DFT results

Within r2SCAN+rVV10 with HSE06 band edges, a ZnO (10-10) [P63mc]/TaON (100) [P21/c] junction is found to have a barrier height for holes going from ZnO to TaON of 0.468 eV and a barrier height for electrons going from TaON to ZnO of -0.0878 eV.
Pm-3m CsCl(110) on Ia-3 Lu2O3(110) was studied in r2SCAN+rVV10 with HSE06 band edges, where its barrier height for holes going from CsCl to Lu2O3 equals -1.35 eV and its barrier height for electrons going from Lu2O3 to CsCl equals -0.482 eV.